Simulation summary

Crystal	Case	Method	Remark	Initial-state Zn 1s core-level shift (CLS) from the mean Zn binding energy in the defect-free film [eV]	Initial-state Zn 1s core-level shift (CLS) from the same atom's binding energy in the pristine structure [eV]
amorphous form of InGaZnO4	Zn atom (bonded to 5 O; 3.72 Å from the defect) at an O vacancy holding one H (charge -1; as H on metal; the missing O was bonded to 2 In and 1 Zn; nearest metals In at 2.0 Å, In at 2.1 Å, Zn at 2.4 Å, Ga at 2.8 Å and Ga at 2.9 Å)	DFT (r2SCAN)	not checked against measurements; a learned potential made the glass; metals trap two of the electrons, and in HSE06 such forms are almost never as stable as charge +1; without the cell's charged background, about 0.2 eV higher per unit of positive charge; with the core hole its sign may differ	0.32	0.28